Q: What does LAK on r2SCAN geometries give for an In atom (bonded to 6 O; to 5 O without the defect; 3.95 Å from the defect) at interstitial H (charge -1; as H on metal; nearest metals Ga at 1.6 Å, In at 2.1 Å, In at 2.7 Å, Zn at 3.3 Å and In at 3.4 Å) in amorphous InGaZnO4 (remark: such values missed their lab check, which had only other elements; a learned potential made the glass; usually not the lowest form at this charge)?
A: The C_Q(¹¹⁵In) is -283 MHz.

Q: What does LAK on r2SCAN geometries give for an In atom (bonded to 6 O; 3.80 Å from the defect) at an O vacancy (charge +2; the missing O was bonded to 3 In and 1 Zn; nearest metals Zn at 2.1 Å, In at 2.2 Å, In at 2.3 Å, In at 2.3 Å and Ga at 3.4 Å) in a-InGaZnO (In:Ga:Zn = 10:1:1) (remark: such values missed their lab check, which had only other elements; a learned potential made the glass)?
A: The C_Q(¹¹⁵In) is 213 MHz.